## TiN(111), with a full layer of O in the places of the next N, recoil ejection of N from the surface, momentum imparted along the outward normal to N lying 2.18 Å below the uppermost atom and held to the surface by 6 N-Ti bonds, 0.93 nm² surface cell at 0 K
RPBE on r2SCAN geometries results
remark: not checked against measurements
unrelaxed removal energy of neutral N (all atoms fixed): 7.43 eV

## initially bare Si(111), with adatoms and rest atoms (2×2), then modified (added H: 1.3 per nm²), recoil ejection of SiH from the surface, COM kick to SiH along the outward normal, 3 Si-Si bonds to slab, group's Si at depth 1.49 Å from topmost atom, A$_{cell}$ = 1.54 nm², T = 0 K
r2SCAN+rVV10 on r2SCAN geometries results
remark: the same calculation in r2SCAN missed its lab check on differences between elements' cohesive energies
energy to remove a neutral SiH fragment to infinity without any relaxation: 7.13 eV

## reconstructed a-Al$_{2}$O$_{3}$ surface with OH, further modified with 3.6 HCl per nm², recoil ejection of Cl from the surface, kick along the outward normal to the Cl atom, which has no covalent bonds to the surface and is outermost, 1.11 nm² cell at 0 K
HSE06 on r2SCAN geometries results
remark: not checked against measurements; it's an ion on the surface but leaves neutral, so this includes moving an electron; a learned potential made the glass
unrelaxed removal energy of neutral Cl (all atoms fixed): 5.47 eV

## rearranged form of amorphous HfO2 with F, then modified (added HF: 0.8 per nm²), recoil ejection of OH from the surface, T = 0 K, supercell area 1.19 nm², outward normal recoil of the whole OH species, with its O atom 2.52 Å deeper than the topmost atom and 2 O–Hf bonds to the surface
RPBE on r2SCAN geometries results
remark: not checked against measurements; a learned potential made the glass
energy to remove a neutral OH fragment to infinity without any relaxation: 5.92 eV

## clean W(110) surface after addition of 4.7 H/nm², recoil ejection of W from the surface, outward normal recoil of W (10 W-W, 2 W-H surface bonds, depth 1.11 Å below the top atom), cell area 0.85 nm², 0 K
r2SCAN+rVV10 on r2SCAN geometries results
remark: the same calculation in r2SCAN missed its lab check on differences between elements' cohesive energies; the free atom's calculated spin isn't the real one's
unrelaxed removal energy of neutral W (all atoms fixed): 10.69 eV

## reconstructed OH-terminated a-InGaZnO$_{4}$ surface, recoil ejection of In from the surface, momentum imparted along the outward normal to In lying 2.19 Å below the uppermost atom and held to the surface by 6 In-O bonds, 1.16 nm² surface cell at 0 K
HSE06 on r2SCAN geometries results
remark: not checked against measurements; a learned potential made the glass
unrelaxed removal energy of neutral In (all atoms fixed): 12.78 eV

## NH$_{2}$- and NH-bearing amorphous Si$_{3}$N$_{4}$ in reconstructed form, with HCl added at 6.9 per nm², recoil ejection of SiCl2 from the surface, T = 0 K, supercell area 1.16 nm², outward normal recoil of the whole SiCl$_{2}$ species, with its Si atom 4.09 Å deeper than the topmost atom and 2 Si–N bonds to the surface
r2SCAN+rVV10 on r2SCAN geometries results
remark: not checked against measurements; a learned potential made the glass
energy to remove a neutral SiCl$_{2}$ fragment to infinity without any relaxation: 8.83 eV

## clean Cu(111) surface after addition of 9.1 H/nm², recoil ejection of Cu from the surface, outward normal recoil of Cu (9 Cu-Cu, 2 Cu-H surface bonds, depth 0.93 Å below the top atom), cell area 0.66 nm², 0 K
PBEsol on r2SCAN geometries results
remark: the same calculation in r2SCAN missed its lab check on differences between elements' cohesive energies
unrelaxed removal energy of neutral Cu (all atoms fixed): 5.28 eV

## initially bare Ge(100), with buckled dimers (p(2×2)), then modified (added Cl: 3.1 per nm²), recoil ejection of Cl from the surface, kick along the outward normal to the Cl atom, which has 1 Cl-Ge bond to the surface and is outermost, 1.28 nm² cell at 0 K
RPBE on r2SCAN geometries results
remark: the same calculation in r2SCAN missed its lab check on differences between elements' cohesive energies
unrelaxed removal energy of neutral Cl (all atoms fixed): 3.33 eV

## clean Mo(100) surface after addition of 7.6 Cl/nm², recoil ejection of Cl from the surface, momentum imparted along the outward normal to the topmost atom, Cl, held to the surface by 2 Cl-Mo bonds, 0.79 nm² surface cell at 0 K
r²SCAN results
remark: this method missed its lab check on differences between elements' cohesive energies
unrelaxed removal energy of neutral Cl (all atoms fixed): 4.40 eV

## bare Pd(111), recoil ejection of Pd from the surface, kick along the outward normal to the Pd atom, which has 9 Pd-Pd bonds to the surface and is outermost, 0.79 nm² cell at 0 K
r²SCAN results
remark: this method missed its lab check on differences between elements' cohesive energies; r2SCAN probably overstates the slab's magnetism
unrelaxed removal energy of neutral Pd (all atoms fixed): 5.22 eV

## clean Al(111) surface after addition of 21.8 O/nm², recoil ejection of AlO from the surface, outward kick normal to the surface on all of AlO including shared ligands, 4 Al-Al, 3 Al-O, 2 O-Al bonds to the surface, Al 0.66 Å below the highest atom, A = 0.83 nm², T = 0 K
r2SCAN+rVV10 on r2SCAN geometries results
remark: the same calculation in r2SCAN missed its lab check on differences between elements' cohesive energies
energy to remove a neutral AlO fragment to infinity without any relaxation: 13.74 eV